Ir(acac) adsorbed on Ir(100) (acac: acetylacetonate) was studied in RPBE//rev-vdW-DF2 (remark: the same calculation in rev-vdW-DF2 missed its lab check), where its formation energy referenced to solid Ir and gas-phase CH4, H2O and H2 equals 6.78 eV.